{"formula": "bare NiAl(110)", "case": "ordered monolayer of the amine C12H27N (R-NH2 → RNH2*, R = dodecyl)", "xc": "r2SCAN+rVV10 on rev-vdW-DF2 geometries", "remark": "not checked against measurements; a small difference, which magnifies errors", "differential reaction energy per molecule from 3.46 to 4.33 molecules/nm² (negative = favorable) [eV]": -1.3}